Simulation summary

[HISS] O-vacancy defect near the interface between SiO2 and GaN(1-100), distance to interface 2 = 1.4 Å, in a-SiO2, Si coordination number 2 (remark: one site in one model; a metastable level in HSE06; the same calculation in HSE06 missed its lab check): defect transition level (+2/+1) above EV of GaN = 2.26 eV, defect transition level (+1/0) above EV of GaN = 1.64 eV
[DFT-HSE06] a Ga vacancy near the interface of Al2O3 on GaN(0001), 3.4 Å into the GaN from interface 1, the Ga face, (0001), of GaN against Al2O3, at a site bonded to 4 N (remark: one site in one model; a metastable level; the defect moves or rebonds away from this site; includes a wider rearrangement of the stack; not converged with the cell's size; this method missed its lab check): defect transition level (+2/+1) above EV of GaN = 3.05 eV, conduction band minimum of GaN minus the (+2/+1) charge transition level = 0.16 eV, Fermi level above the amorphous Al2O3 VBM at which charge states +2 and +1 have equal formation energy = 3.44 eV, CTL (+2/+1) depth below the a-Al2O3 CBM = 2.00 eV